{"formula": "amorphous indium gallium zinc oxide (In:Ga:Zn = 1:1:2 in atomic ratio) with interstitial hydrogen", "case": "mean over sites", "xc": "HISS", "remark": "a learned potential made the glass; not checked against measurements; some of its traps are shallow in r2SCAN, and may ionise in a larger cell", "(+/−) charge transition level below the CBM [eV]": -0.38, "energy of the conduction band minimum relative to the (+1/-1) transition level, after any downhill hop at each charge [eV]": -0.40}
{"formula": "amorphous InGaO_x (In/Ga = 1/2)", "case": "H atom (neighbours In at 1.77 Å (which has 5 O), In at 2.10 Å (5 O); nearest O at 2.48 and 2.65 Å) at an O vacancy holding one H (charge -1; as H on metal; the missing O was bonded to 4 In; nearest metals In at 2.0 Å, In at 2.1 Å, In at 2.2 Å, In at 2.8 Å and Ga at 3.3 Å)", "xc": "LAK on r²SCAN geometries", "remark": "such values missed their lab check, which had only other elements; a learned potential made the glass; metals trap two of the electrons, and in HSE06 such forms are almost never as stable as charge +1", "²H quadrupole coupling constant C_Q [MHz]": 0.057, "EFG asymmetry parameter η": 0.41}